compound & case & theory & remark & result \\
\hline
a 5-layer stack of WSe2 in AbA BcB AbA BcB CbC stacking & sites lettered from the bottom, anions in capitals & LDA & not checked against measurements & spacing between the facing atomic planes of layers 1 and 2 (from the bottom) 3.080 Å; spacing between the facing atomic planes of layers 2 and 3 (from the bottom) 3.089 Å; spacing between the facing atomic planes of layers 3 and 4 (from the bottom) 3.090 Å; spacing between the facing atomic planes of layers 4 and 5 (from the bottom) 3.064 Å \\
4-layer stack of H-MoTe2 in AbA BaB AcA CaC stacking & sites labeled bottom to top, uppercase for anions and lowercase for cations & LDA & not checked against measurements & spacing between the facing atomic planes of layers 1 and 2 (from the bottom) 3.283 Å; spacing between the facing atomic planes of layers 2 and 3 (from the bottom) 3.344 Å; spacing between the facing atomic planes of layers 3 and 4 (from the bottom) 3.282 Å \\
4-layer stack of BN in Ab Ca Ac Ca stacking & sites labeled bottom to top, uppercase for anions and lowercase for cations & rev-vdW-DF2 & not checked against measurements & spacing between the facing atomic planes of layers 1 and 2 (from the bottom) 3.269 Å; spacing between the facing atomic planes of layers 2 and 3 (from the bottom) 3.272 Å; spacing between the facing atomic planes of layers 3 and 4 (from the bottom) 3.285 Å \\
5-layer stack of MoS2 in AbA BcB CaC AcA BaB stacking & sites labeled bottom to top, uppercase for anions and lowercase for cations & optB86b-vdW & not checked against measurements & spacing between the facing atomic planes of layers 1 and 2 (from the bottom) 3.037 Å; spacing between the facing atomic planes of layers 2 and 3 (from the bottom) 3.036 Å; spacing between the facing atomic planes of layers 3 and 4 (from the bottom) 3.058 Å; spacing between the facing atomic planes of layers 4 and 5 (from the bottom) 3.037 Å \\
4-layer stack of InSe in AbbA BccB CaaC AccA stacking & sites labeled bottom to top, uppercase for anions and lowercase for cations & optB86b-vdW & not checked against measurements & spacing between the facing atomic planes of layers 1 and 2 (from the bottom) 3.009 Å; spacing between the facing atomic planes of layers 2 and 3 (from the bottom) 3.004 Å; spacing between the facing atomic planes of layers 3 and 4 (from the bottom) 3.075 Å \\
a 5-layer stack of WS2 in AbA BcB CaC AcA BaB stacking & sites lettered from the bottom, anions in capitals & LDA & not checked against measurements & spacing between the facing atomic planes of layers 1 and 2 (from the bottom) 2.938 Å; spacing between the facing atomic planes of layers 2 and 3 (from the bottom) 2.944 Å; spacing between the facing atomic planes of layers 3 and 4 (from the bottom) 2.944 Å; spacing between the facing atomic planes of layers 4 and 5 (from the bottom) 2.938 Å \\
stack of MoSe2, MoSe2 and WSe2 (bottom to top) in AbA BcB CbC stacking & bottom-up stacking notation, uppercase anions, strained into a commensurate 1×1 cell & r2SCAN+rVV10 & not checked against measurements & spacing between the facing atomic planes of layers 1 and 2 (from the bottom) 3.250 Å; spacing between the facing atomic planes of layers 2 and 3 (from the bottom) 3.256 Å \\